Calculated properties

r2SCAN meta-GGA gives an O atom (bonded to 1 Ga and 3 Zn; 3.91 Å from the defect) at an O vacancy holding one H (charge +1; as H on metal; the missing O was bonded to 2 In, 1 Ga and 1 Zn; nearest metals In at 2.0 Å, Zn at 2.2 Å, In at 2.8 Å, Ga at 3.3 Å and Ga at 3.5 Å) in InGaZnO4 quenched into the amorphous state at 270 K ps⁻¹ (remark: not checked against measurements; a learned potential made the glass; includes a lasting rearrangement of the glass; without the cell's charged background, about 0.2 eV higher per unit of positive charge; with the core hole its sign may differ) an initial-state O 1s binding-energy shift (relative to its element's mean in the defect-free film) of -0.06 eV and an initial-state O 1s binding-energy shift (relative to the same atom without the defect) of -0.01 eV.
r2SCAN meta-GGA gives an O atom (bonded to 2 Ga and 2 Zn; 3.07 Å from the defect) at interstitial H (charge -1; as H on metal; nearest metals Zn at 1.6 Å, Zn at 1.7 Å, Zn at 2.7 Å, Zn at 3.0 Å and Zn at 3.0 Å) in amorphous In-Ga-Zn oxide (In:Ga:Zn = 1:3:6) (remark: not checked against measurements; a learned potential made the glass; usually not the lowest form at this charge; without the cell's charged background, about 0.2 eV higher per unit of positive charge; with the core hole its sign may differ) an initial-state O 1s binding-energy shift (relative to its element's mean in the defect-free film) of 0.40 eV and an initial-state O 1s binding-energy shift (relative to the same atom without the defect) of -0.15 eV.
r2SCAN meta-GGA predicts that an O atom (bonded to 2 In and 1 Zn; 3.01 Å from the defect) at an O vacancy holding one H (charge +1; as H on metal; the missing O was bonded to 2 In and 1 Zn; nearest metals Zn at 1.8 Å, In at 2.0 Å, In at 2.3 Å, In at 3.3 Å and Zn at 3.5 Å) in a-InGaZnO (In:Ga:Zn = 2:1:3) (remark: not checked against measurements; a learned potential made the glass; without the cell's charged background, about 0.2 eV higher per unit of positive charge; with the core hole its sign may differ) has an initial-state O 1s binding-energy shift (relative to its element's mean in the defect-free film) of -0.93 eV and an initial-state O 1s binding-energy shift (relative to the same atom without the defect) of 0.23 eV.
r2SCAN meta-GGA gives an O atom (neighbours Zn at 1.97 Å (which has 4 O), Zn at 2.04 Å (4 O), In at 2.09 Å (5 O), In at 2.18 Å (6 O); 2.69 Å from the defect) at an O vacancy holding one H (charge +1; as H on metal; the missing O was bonded to 2 In and 1 Zn; nearest metals In at 2.0 Å, Zn at 2.1 Å, In at 2.2 Å, In at 3.1 Å and Zn at 3.7 Å) in indium zinc oxide (amorphous, 1 In per 1 Zn) (remark: not checked against measurements; a learned potential made the glass; without the cell's charged background, about 0.2 eV higher per unit of positive charge; with the core hole its sign may differ) an initial-state O 1s binding-energy shift (relative to its element's mean in the defect-free film) of -0.19 eV and an initial-state O 1s binding-energy shift (relative to the same atom without the defect) of 0.26 eV.